1. uncovered (110) face of molybdenum, surface Mo atom (bonded to 10 Mo, and to 2 O and Ru of the adsorbate; level with the adsorbate-free surface's top heavy atom) beside intact adsorbed Ru(acac)3, at a coverage of 0.65/nm²: r²SCAN+rVV10 (remark: partly dissociated, with a bond stretched by over 18%; at best metastable, as a reacted form is lower) smallest bonded Mo–Mo distance 2.68 Å, d_max(Mo–Mo) 3.21 Å, shortest surface–adsorbate Mo–O distance 2.09 Å, longest Mo–O bond length to the adsorbate 2.17 Å, r(Mo_surf–Ru_ads) 2.70 Å